Computed values

1. Ta4C3As2 (P-3m1): r2SCAN formation energy from the elements -0.5 eV/atom
2. Mg30CoFeO32 (P4/mmm): r²SCAN+U formation energy from the elements -2.9 eV/atom
3. LiCa2ICl4 (P-1): r2SCAN formation energy from the elements -2.4 eV/atom
4. Li3Zn2Al7Sb4Te8 (P1): r²SCAN+rVV10 formation energy from the elements -0.6 eV/atom
5. BaCa2O3 (P-3m1): r2SCAN formation energy from the elements -3.0 eV/atom
6. Cs2La2ThTi2O10 (I4/mmm): r2SCAN formation energy from the elements -3.3 eV/atom
7. Sc3NiPt2 (P-3m1): r2SCAN formation energy from the elements -1.0 eV/atom
8. Zr2Ta2C3As (P6_3/mmc): PBEsol formation energy from the elements -0.8 eV/atom